At the r2SCAN+rVV10//rev-vdW-DF2 level, an adlayer of NH₂ on the Al termination of NiAl(100) (1.0 nm² cell) (remark: not checked against measurements) shows an average formation energy per adsorbate at a coverage of 1.0 nm⁻², relative to gas-phase NH₃ and H₂ of -1.90 eV, an average formation energy per adsorbate at a coverage of 4.0 nm⁻², relative to gas-phase NH₃ and H₂ of -1.67 eV, an average formation energy per adsorbate at a coverage of 6.0 nm⁻², relative to gas-phase NH₃ and H₂ of -1.50 eV, an average formation energy per adsorbate at a coverage of 8.0 nm⁻², relative to gas-phase NH₃ and H₂ of -1.39 eV, an average formation energy per adsorbate at a coverage of 10.0 nm⁻², relative to gas-phase NH₃ and H₂ of -1.27 eV and an average formation energy per adsorbate at a coverage of 12.1 nm⁻², relative to gas-phase NH₃ and H₂ of -1.17 eV.
According to r2SCAN+rVV10//rev-vdW-DF2, a CH₃CH(CH₂)CH₃ overlayer on Al-terminated D023-ZrAl₃(110) (1.47 nm² cell) (remark: not checked against measurements; the surface itself rearranges; may be far too high, as forms that rebuild the surface were set aside) has an average formation energy per adsorbate at a coverage of 6.1 nm⁻², relative to gas-phase CH₄ and H₂ of 3.20 eV.
At the r2SCAN+rVV10//rev-vdW-DF2 level, an adlayer of atomic B on Rh(100) (1.16 nm² cell) (remark: the surface itself rearranges; may be far too high, as forms that rebuild the surface were set aside; the thin slab's top layer has slid) shows an average formation energy per adsorbate at a coverage of 16.3 nm⁻², relative to gas-phase BH₃ and H₂ of -2.07 eV, an average formation energy per adsorbate at a coverage of 19.8 nm⁻², relative to gas-phase BH₃ and H₂ of -1.99 eV and an average formation energy per adsorbate at a coverage of 20.7 nm⁻², relative to gas-phase BH₃ and H₂ of -1.94 eV.
According to RPBE//rev-vdW-DF2, an adlayer of HfCp on Hf/N-terminated HfN(100) (1.54 nm² cell) (remark: not checked against measurements; lies above a mixture of thinner and denser layers in rev-vdW-DF2) has a mean energy of formation per adsorbate from Hf(s), CH₄(g) and H₂(g) at 1.3 per nm² of 6.09 eV, a mean energy of formation per adsorbate from Hf(s), CH₄(g) and H₂(g) at 1.9 per nm² of 5.85 eV and a mean energy of formation per adsorbate from Hf(s), CH₄(g) and H₂(g) at 3.2 per nm² of 5.97 eV.
At the RPBE//rev-vdW-DF2 level, an adlayer of iPr-amd on Al-terminated Ni2Al3(10-11) (1.93 nm² cell, iPr-amd: N,N'-diisopropylacetamidinate) (remark: not checked against measurements; a forced packing, past saturation) shows an average formation energy per adsorbate at a coverage of 2.6 nm⁻², relative to gas-phase CH₄, NH₃ and H₂ of 9.87 eV.
At the optB88-vdW//rev-vdW-DF2 level, an adlayer of CuCp on Al/Cu-terminated θ-CuAl2(101) (1.41 nm² cell) (remark: not checked against measurements; at best metastable in rev-vdW-DF2) shows a mean energy of formation per adsorbate from Cu(s), CH₄(g) and H₂(g) at 2.8 per nm² of 5.25 eV.
According to optB88-vdW//rev-vdW-DF2, an adlayer of atomic B on Ir(100) (1.19 nm² cell) (remark: the surface itself rearranges; lies above a mixture of thinner and denser layers in rev-vdW-DF2) has an average formation energy per adsorbate at a coverage of 13.4 nm⁻², relative to gas-phase BH₃ and H₂ of -1.66 eV.
According to RPBE//rev-vdW-DF2, CH₃CH(CH₂)CH₃/RuAl(110), Al/Ru-terminated surface (1.01 nm² cell) (remark: not checked against measurements) has an average formation energy per adsorbate at a coverage of 1.0 nm⁻², relative to gas-phase CH₄ and H₂ of 3.31 eV, an average formation energy per adsorbate at a coverage of 2.0 nm⁻², relative to gas-phase CH₄ and H₂ of 3.36 eV, an average formation energy per adsorbate at a coverage of 3.0 nm⁻², relative to gas-phase CH₄ and H₂ of 3.47 eV, an average formation energy per adsorbate at a coverage of 3.9 nm⁻², relative to gas-phase CH₄ and H₂ of 3.65 eV and an average formation energy per adsorbate at a coverage of 4.9 nm⁻², relative to gas-phase CH₄ and H₂ of 4.11 eV.
At the r2SCAN+rVV10//rev-vdW-DF2 level, an adlayer of Cp on Mo/Si-terminated tetragonal MoSi2(110) (1.61 nm² cell) (remark: not checked against measurements) shows an average formation energy per adsorbate at a coverage of 4.3 nm⁻², relative to gas-phase CH₄ and H₂ of 6.27 eV.
According to rev-vdW-DF2, an adlayer of acac on Pt(111) (1.69 nm² cell, acac: acetylacetonate) (remark: not checked against measurements) has an average formation energy per adsorbate at a coverage of 4.1 nm⁻², relative to gas-phase CH₄, H₂O and H₂ of 5.37 eV and an average formation energy per adsorbate at a coverage of 5.3 nm⁻², relative to gas-phase CH₄, H₂O and H₂ of 5.76 eV.
According to RPBE//rev-vdW-DF2, an adlayer of Cp on Al/Cu-terminated η2-CuAl(001) (axes b < c < a) (1.23 nm² cell) (remark: not checked against measurements) has an average formation energy per adsorbate at a coverage of 5.7 nm⁻², relative to gas-phase CH₄ and H₂ of 7.69 eV.